First-principles data

formula; symmetry; system; theory; remark; result
Ge-terminated Si(001)-2×1, otherwise clean; -; "reaction CH2* → CH* + H* (decomposition of an adsorbed fragment; the group's H moves to a surface Ge atom that is three or more bonds from its site) bridging neighbouring atoms of two dimers in one row (Ge and Ge), 2.36 nm² cell"; HSE06-D3(BJ)//r²SCAN+rVV10; "its k-points omit Γ, so the gap may be too wide; the surface rearranged as it relaxed"; "calculated gap of the thin slab with its surface states (before the step) 1.12 eV; highest occupied level of the slab (before the step, relative to vacuum) -5.28 eV; lowest unoccupied level of the slab (before the step, relative to vacuum) -4.16 eV; calculated gap of the thin slab with its surface states (at the transition state) 0.85 eV"
2H-moly disulfide; P63/mmc, hexagonal; chlorine replacing sulfur paired with nitrogen replacing sulfur, 2H polytype, at the measured lattice, charge 0, C3v symmetry, local vibrational mode: the 3rd highest of 3, mostly of atoms other than the defect's N, in a phonon gap; r²SCAN; its lab check passed, but had no case like this; isotope shift of the harmonic wavenumber (¹⁵N in place of ¹⁴N at the defect's N) -0.3 cm-1